hexagonal Y$_{3}$HfSb$_{5}$ in P6$_{3}$/mcm was studied in r²SCAN+rVV10, where its energy of formation equals -1.02 eV/atom.
K2BeGeTe4 in I-42m was studied in the study of doping limits (r²SCAN+rVV10, against HSE06's band edges), where its n-type doping limit below the conduction-band bottom equals 0.16 eV and its p-type doping limit above the valence-band top equals 0.39 eV.
Within the study of a defect (r²SCAN, against HSE06's band edges), Sn-site Bi (Bi$_\text{Sn}$) in rutile SnO$_{2}$ is found to have a defect's formation energy in mid-gap, under the growth that favours it of 0.75 eV.
L21 ScAu$_{2}$In was studied in r²SCAN+rVV10, where its shear modulus equals 27 GPa and its Young's modulus equals 76 GPa.
LiY4Zn3 in I4/mmm was studied in DFT (r2SCAN), where its net moment equals 0.00 μB/atom.
Mn7Si3O14 in P21 was studied in DFT (r2SCAN), where its bulk modulus equals 119 GPa.
Within DFT (r2SCAN), a neutral missing Fe atom (V$_\text{Fe}$) in orthorhombic Fe$_{5}$Ir$_{7}$ in Cmmm is found to have a change of the net moment by a vacancy of 3.66 μB.
tetragonal Fe$_{8}$Ir in I4/mmm was studied in DFT (r2SCAN), where its net moment equals 2.50 μB/atom.
Mg2Co3Si in R-3m was studied in DFT (r2SCAN), where its energy of the cheapest swap of two unlike atoms equals 0.95 eV.
Ti4CdC3 in P63/mmc was studied in DFT (r2SCAN), where its shear modulus equals 105 GPa and its Young's modulus equals 260 GPa.
rhombohedral Li$_{5}$Bi in R-3m was studied in DFT (r2SCAN), where its shear modulus equals 17 GPa and its Young's modulus equals 40 GPa.
Within DFT (r2SCAN), ErVO4 in I41/amd is found to have an energy of formation of -3.32 eV/atom.
Within DFT (r2SCAN), interstitial Cu in Zr4CuN2 in Cmcm is found to have a binding energy of one added Cu atom of -3.17 eV, a volume that one added Cu atom takes up of 14.3 Å³ and a change of the cell's net moment with one Cu atom added of 0.00 μB.
monoclinic PbHg$_{8}$Zn$_{7}$O$_{16}$ in C2/m (treated as non-magnetic) was studied in r²SCANh, where its volume equals 14.1 Å³/atom.
orthorhombic Sc$_{2}$CoCuSn$_{2}$ in Pmc2$_{1}$ was studied in DFT (LDA), where its volume equals 17.2 Å³/atom.
Pd on Al's site in ZnAlPSe in R3m was studied in the study of a defect (r²SCAN, against HSE06's band edges), where its defect's formation energy in mid-gap, under the growth that favours it equals 2.62 eV.